According to r2SCAN meta-GGA, tetragonal AlAsS₄ [I4̄] has a volume of 24.2 Å³/atom. At the EAM (force field) level, ZrAuCu2Ni2 [Imm2] shows a volume of 13.6 Å³/atom. According to HSE06 hybrid DFT, tetragonal Ag₄Sc₅Sn [P4/mmm] has a volume of 20.7 Å³/atom. According to DFT (PBEsol), orthorhombic CoCuLuP₂ [F222] has a volume of 13.5 Å³/atom.